DFT results

At the HSE06 level, an N dangling bond (backed by two Si) near the interface of SiO2 on Si3N4 (model 2) (2.7 Å into the amorphous Si3N4 from interface 2) (remark: one site in one model; shallow levels aren't counted; the defect moves or rebonds away from this site; probably a metastable form) shows a stable charge state at the VBM of amorphous Si3N4 of 1 e and a stable charge state with the Fermi level at the conduction band minimum of a-Si3N4 of -1 e.

At the RPBE level, the twin boundary on the (211) plane in C11b MoSi2 (remark: not checked against measurements) shows a γGB of 1.415 J m-2.

According to ωB97M-V//ωB97X-D3(BJ), the process BaCl(g) + e⁻ → Ba⁺(g) + Cl(g) + 2e⁻ (remark: not checked against measurements) has a thermochemical threshold at 0 K of 9.80 eV.

According to RPBE//rev-vdW-DF2, *SiCl3I → *SiCl3 + *I on the Co/Si-terminated CoSi(100) facet has a transition-state energy referenced to the vapor-phase reactant of 0.29 eV.

At the r2SCAN level, RuAl (ruthenium aluminide) in Pm-3m (in uniaxial strain normal to (111), lateral lattice held) (remark: run without spin, though a magnetic state lies lower at the highest stress; past the first instability in r2SCAN) shows a deformation energy ΔE at 36% strain in tension of 814.4 meV atom⁻¹, a deformation energy ΔE at 39% strain in tension of 896.5 meV atom⁻¹ and a deformation energy ΔE at 42% strain in tension of 978.0 meV atom⁻¹.

According to ωB97M-V//PBE0-D3(BJ), the gas-phase reaction [LuH3]2 → 2 LuH3 (remark: not checked against measurements) has a dissociation enthalpy at 298 K of 245.2 kJ mol⁻¹, a ΔG_rxn at 298 K and 1 bar of 188 kJ mol⁻¹, a ΔG_rxn at 500 K and 1 bar of 149 kJ mol⁻¹ and a ΔG_rxn at 700 K and 1 bar of 110 kJ mol⁻¹.

According to PBE0-D3(BJ), the gas-phase reaction B(NHMe)3 → B(NHMe)2 + NHMe has a reactant B-N distance to the leaving group of 1.428 Å, a total Wiberg-Mayer bond order to the dissociating ligand of 1.14, a relaxed force constant (1/compliance constant) of the scissile bond of 539 N/m, a Bader fragment charge of the leaving ligand before dissociation of -0.75 e and an electronic bond dissociation energy without fragment relaxation of 511 kJ mol⁻¹.

According to transition-state theory on optB88-vdW//r2SCAN+rVV10, (cyclopentadienyl)tris(dimethylamido)hafnium adsorbed on a full inhibitor layer of aniline (bound by aniline → C6H6N* + ½ H2; 1.9 per nm²), less one molecule per cell, on Ru (0001), bare (1.57 nm² cell, gas at 10 Pa) (remark: not checked against measurements; with estimated vibrations) has a log10 θeq of the intact molecule at 250 °C, neglecting reactions of -1.1.

According to TASK on r2SCAN geometries, Si3Ge (P-4m2) with Ga on 2.08% of the Ge sites (2.5×10²⁰ cm⁻³) (ordered alloy, periodic array of neutral dopants, at the undoped r2SCAN lattice, no spin-orbit coupling) (remark: not checked against measurements) has a number of free holes contributed by each dopant atom of 1.

At the DD-r2SCAN level, a pair made of H in an interstitial position and a missing Ga atom (H_i–v_Ga) in GaN (gallium nitride) (net spin 1 μB at charge -1 and 0 μB at charge -2) (remark: such barriers missed their lab check, and real ones can be far lower) shows a classical activation energy for electron capture at charge -1, from the CC diagram of 0.33 eV, a Marcus electron-capture barrier, q = -1 of 0.40 eV and a non-radiative hole-capture barrier by Marcus theory, starting from charge state -2 of 0.75 eV.

According to HSE06, Mo on Hf's site in monoclinic HfO2 in P21/c (in its lowest form at each charge) (remark: the supercell may bias an open shell's anisotropy; not checked against measurements) has a strain derivative of the defect formation energy, dE_f/dε, for biaxial tension in the (001) plane, q = -1, EF at the VBM of -32 meV/% and a rate of change of formation energy with axial tensile strain, stress applied along [100] only, charge -1, electron chemical potential at the valence band maximum of -61 meV/%.

According to DD-RSH-CAM, Ar in an interstitial position (Ar_i) in β-gallium oxide in C2/m (remark: the guest may have taken a host atom's site) has a shortest Ar–O bond length, q = +2 of 2.59 Å.

At the scalar-relativistic CCSD(T) level, the isolated neutral Na–Ga diatomic system (lowest electronic state found, head-on collision, by centre-of-mass energy) (remark: not checked against measurements) shows a r_min at 1 eV of 2.085 Å, a r_min at 3 eV of 1.805 Å, a r_min at 10 eV of 1.431 Å, a r_min at 30 eV of 1.136 Å, a r_min at 100 eV of 0.876 Å and a r_min at 300 eV of 0.657 Å.

At the PBEsol on HSE06 geometries level, substitutional Mg (Mg_C) in C (carbon) in Fd-3m (charge -1, spin 1/2, about C3v symmetry, nucleus: C with 4 C at 1.52 to 1.54 Å, 3.68 Å from the atom with the most spin, mean of 3 alike) (remark: not a gapped ground state in this method) shows a ¹³C isotropic hyperfine parameter a_iso of 4.77 MHz, a dipolar ¹³C hyperfine coupling constant T (A∥ = a_iso + 2T) of 1.05 MHz and a Voronoi spin population of the atom of 0.007 electrons.

According to PBE0-D3(BJ)/SMD//B3LYP-D4, Ge–N bond cleavage in Ge(OH)3-NHGe(OH)3 (a cluster model of an oxidized germanium nitride surface) by H3PO4 in aqueous solution (3 further explicit waters, etchant at 1 mol/L, associative path) (remark: this method missed its lab check) has a relative Gibbs energy of the pre-reactive complex (25 °C, separated reactants as zero) of -2.5 kJ mol⁻¹, a ΔG of TS1 for Ge-O bond formation at 25 °C with respect to the separate reactants of 8.2 kJ mol⁻¹, a Gibbs free energy of the intermediate (adduct) relative to the separated reactants at 25 °C of -16.5 kJ mol⁻¹, a free energy of the second transition state (Ge–N bond breaking) relative to the isolated reactants at 25 °C of -0.2 kJ mol⁻¹ and a G_rel of the product complex (25 °C, reference: infinitely separated reactants) of -39.0 kJ mol⁻¹.

According to r2SCAN ΔSCF, an In atom (neighbours O at 2.10, 2.14, 2.22, 2.25, 2.29 and 2.30 Å; nearest metal In at 3.25 Å) in amorphous In2O3 (defect-free, quenched sample 3) (remark: not checked against measurements; a learned potential made the glass) has a ΔBE(In 3d) relative to the In mean in the defect-free film of 0.24 eV.

According to r2SCAN, Si3N4 (silicon nitride) in P6_3/m (β-Si3N4-type structure, in shear on (01-10) along [0001], other stresses relaxed) has a strain energy at 1.4% shear strain of 0.7 meV atom⁻¹, a strain energy at 3.5% shear strain of 4.4 meV atom⁻¹, a strain energy at 7% shear strain of 17.4 meV atom⁻¹, a strain energy at 10.5% shear strain of 38.8 meV atom⁻¹, a strain energy at 14% shear strain of 68.2 meV atom⁻¹ and a strain energy at 17.5% shear strain of 105.3 meV atom⁻¹.

At the r2SCAN+rVV10//rev-vdW-DF2 level, O-precovered Mo(110) (10.7 O per nm²) with adsorbed NO (1.12 nm² cell) (remark: the same calculation in rev-vdW-DF2 missed its lab check on clean surfaces; the layer rearranges into a higher form than its reference, and a lower one may exist; the layer has a lower arrangement that the search missed) shows an energy of adsorption (negative = exothermic) of -3.25 eV and a shift in adsorption energy vs. the clean surface (positive if weaker) of 0.71 eV.

At the r2SCAN+rVV10//PBE0-D3(BJ) level, the gas-phase reaction Ni(CH2CHCH2)2 → NiH(CH2CHCH2) + CH2CCH2 (remark: not checked against measurements) shows a reaction enthalpy ΔrH at T = 298 K of 322.7 kJ mol⁻¹.

At the r2SCAN+rVV10 level, S substituting for Cu at the coincidence interface of Al-terminated θ-CuAl2(001) with two sheets of graphene (one solute atom per 1.08 nm², matched at 3:20 surface cells, rotated by 15°, graphene strained by 3.5% and -0.4%) (remark: not checked against measurements; an idealized interface, with no sites tried inside the graphene; the solute relaxes over 1 Å off that site) shows a minimum segregation energy over all sites, relative to a substitutional site in bulk CuAl2 (negative if bound) of -1.82 eV.

According to HSE06 at r2SCAN's lattice, a pair made of a missing O atom and a C atom occupying a Si lattice site (v_O–C_Si) in quartz (silica) in P3_221 (charge +2, C1 symmetry, local vibrational mode: the highest of 2 found about its light atoms, mainly a stretch of O-C) (remark: its lab check passed, but had no case like this; further local modes may be missing) has a harmonic wavenumber of 1582 cm⁻¹.

At the PBEsol level, wurtzite AlN co-doped with Ca (16.7% of cation sites) and Ti (16.7% of cation sites) ((0001) film at -1% biaxial strain, one quasi-random Al32Ca8Ti8N48 cell) (remark: the same calculation in r2SCAN+rVV10 missed its lab check) shows an electronic dielectric constant in the basal plane of 5.65 and an extraordinary component of the high-frequency dielectric tensor, E ∥ c of 5.89.

According to RPBE on r2SCAN geometries, Pt on Ti's site in Ti5Si3 in P63/mcm (the lowest of the inequivalent sites, rich limits set by the pure elements or spontaneous vacancies, ignoring other compounds) (remark: not checked against measurements; a lower electronic state may exist) has an E_sol(Pt), Ti-rich, μ_Pt = E_bulk(Pt) of 0.37 eV and an E_sol(Pt), Si-rich, μ_Pt = E_bulk(Pt) of -0.83 eV.

According to PBE0-D3(BJ), the gas-phase reaction BHEt2 → BHEt + Et (remark: not checked against measurements) has a bond dissociation enthalpy (BDE) at 298 K of 407.9 kJ mol⁻¹ and a reaction entropy at a temperature of 298 K and a pressure of 1 bar of 192 J/(mol K).